We ran r²SCAN on Mg$_{10}$TlIn (space group C2) and found that its volume per atom is 22.5 A^3/atom.
When CaRu$_{2}$TiO$_{6}$ (space group R32) is calculated with GGA-PBE, the volume per atom is 11.1 A^3/atom.